Computed values

crystal, space group, case, theory, valence band maximum below the vacuum level [eV]
Bi1 K1 O2 (100), C2/c, 15.9 Å thick, LDA, 5.47
F1 N1 Sr2 (001), Fd3̄m, 13.2 Å thick, HSE06, 2.94